First-principles data

* Sb4As2S3Se6 [P-1]: HSE06+D3(BJ) (remark: doubtful: it includes the strain energy of another functional's geometry) energy of mixing from Sb2SSe2 and As2SSe2 in the R-3m structure 1.171 meV/atom
* NbRh2Zn [I4/mmm, No. 139], neutral Rh vacancy, supercell of 32 atoms: r²SCAN+SOC density of states within about 0.4 eV of the Fermi level 0.432 states/eV per atom
* ZrAuCu [P-6m2], Zn substituting for Cu, 1 in 12: PBEsol density of states within about 0.4 eV of the Fermi level 0.572 states/eV per atom
* TiPdAl [P63/mmc], (10-10) surface, 7.7 Å film: HSE06 density of states within about 0.2 eV of the Fermi level 0.648 states/eV per atom
* Ag3Pt (311) surface [Pm-3m, No. 221], 4.8 Å thick: PET-MAD-S 1.6 (machine-learned potential) surface energy 1.27 J/m2
* magnesium bismuthide (0001) surface [R-3c, No. 167], 17.2 Å thick: r²SCAN surface energy 0.43 J/m2
* Ga5Al2As4Sb3 [Cm], S substituting for As (site 4 of 4), 1 in 12: r²SCAN lattice constant a 7.228 Å, lattice constant b 4.171 Å, lattice constant c 23.77 Å, mean distance from the doped site to its 4 nearest neighbours 2.522 Å, change in volume per atom 0.056 %
* Bi3S4Sb3Te5 [P1, No. 1]: HSE06+D3 theoretical smallest direct gap 1.106 eV
* CoNiSi (110) surface [Pnma, No. 62], 8.8 Å thick: HSE03 magnetic moment 0.54 μB/atom
* ThSiSe [I4/mmm], neutral Se-on-Si antisite, 30-atom cell, from the pure elements: r²SCAN (remark: doubtful) formation energy -1.77 eV
* La4PSSe2 [I4/mmm, No. 139]: r²SCAN+D3(BJ)-ATM density of states within about 0.4 eV of the Fermi level 0.484 states/eV per atom, energy of mixing from La4PSe3 and La4PS3 in the I4/mmm structure 12.46 meV/atom
* Heusler Co2FeGa, Cr on the Fe site, x_Cr = 25%: WC density of states within about 0.4 eV of the Fermi level 0.599 states/eV per atom, spin polarisation near the Fermi level 29.80 %, net spin moment of the cell 18 μB, largest spin moment on one atom 2.719 μB
* Ag2Ba4Pt [C2/m, No. 12]: r²SCAN+D3(BJ)-ATM volume 39.1 Å³/atom
* IrNb2Rh [P4/mmm, No. 123], Ni on the Rh site, x_Ni = 25%: r²SCAN lattice constant a 4.015 Å, lattice constant c 3.860 Å, mean distance from the doped site to its 12 nearest neighbours 2.783 Å, change in volume per atom -1.181 %
* Al2Ga5InSb8 [P1, No. 1]: HSE12 theoretical widest gap near the Fermi level 0.835 eV, theoretical gap between filled and empty levels 0.835 eV
* hafnium diantimonide [P4/nmm, No. 129], Ta on the Hf site, 1 of 8 replaced: PBEsol density of states within about 0.4 eV of the Fermi level 0.351 states/eV per atom
* As2Ga9In15Se10Te12 [Cm, No. 8], short dopant–dopant distance: HSE06+D3(BJ) (remark: doubtful: the cells may differ in a second way, such as a distortion that only some of them made, so their differences needn't come from the stated change) theoretical widest gap near the Fermi level 0.822 eV, theoretical gap between filled and empty levels 0.822 eV
* Co6Hf2ZrSi6 [C2/m], Pt substituting for Co (site 2 of 2), 1 in 12: r²SCAN+SOC density of states within about 0.4 eV of the Fermi level 0.489 states/eV per atom
* GaIn2SSe2 [P3m1, No. 156], neutral In vacancy (next to 1 Ga and 3 S), supercell of 36 atoms: rVV10 mean outward shift of the defect site's first shell of neighbours -0.216 Å, largest shift of a host atom 0.615 Å
* CaIn2Pd4Y [P-6m2, No. 187], W on the Ca site, 1 of 4 replaced: PBEsol density of states within about 0.4 eV of the Fermi level 0.550 states/eV per atom
* Br3CdTl (001) surface [Pnma, No. 62], 22.8 Å thick: HSE06 electron affinity 3.13 eV
* L21 AlCo2Mn, Rh on the Co site, 1 of 16 replaced: PBEsol density of states within about 0.4 eV of the Fermi level 0.688 states/eV per atom, spin polarisation near the Fermi level 68.51 %, net spin moment of the cell 32.09 μB, largest spin moment on one atom 2.645 μB
* Au5Ba2Pt5 [Pmmm, No. 47], Hg on the Au site (next to 2 Au and 4 Pt), x_Hg = 10%: r²SCAN (remark: doubtful: the k-mesh, or the interpolation on it, may be too coarse) lattice constant a 4.477 Å, lattice constant b 5.652 Å, lattice constant c 9.846 Å
* Bi4GeSnTe8 [P2/m, No. 10], free-standing 2D crystal, 1L nanosheet: HSEsol electron effective mass 0.11 m_e
* Mg3Zr [P4/mmm, No. 123], neutral interstitial Kr, 48-atom cell, Zr-rich growth conditions: r²SCAN formation energy 6.50 eV
* Pb4SnS5 [I4/m], (110) surface, 13.1 Å film: WC electron affinity 3.27 eV
* ordered Ge2.5Si1.5C3 [Cm, No. 8], P on the Ge site (site 5 of 5), 1 of 20 replaced: PET-OMat-S (machine-learned potential) substitution energy -0.02 eV
* NiF3 [R-3], (11-20) surface, 7.2 Å film: r²SCAN magnetic moment 0.25 μB/atom
* Pt3S5Se5Ti2 [Cm, No. 8], free-standing 2D crystal, layer count 2: r²SCAN (remark: doubtful) electron affinity 5.61 eV
* AlAsIn3N3 [P3m1, No. 156], Sn on the As site, 1 of 4 replaced: AM05 (remark: doubtful: it includes the strain energy of another functional's geometry) substitution energy 1.82 eV
* GaPd2Sr2 (100) surface [Fdd2, No. 43], 7.6 Å thick: PBEsol surface energy 0.95 J/m2
* CoGaHgRh [F-43m, No. 216]: PBEsol+DMFT largest lasting moment of a d shell in the paramagnet 0.519 μB, largest instantaneous moment of a d shell 1.489 μB, mass enhancement of the quasiparticles 1.889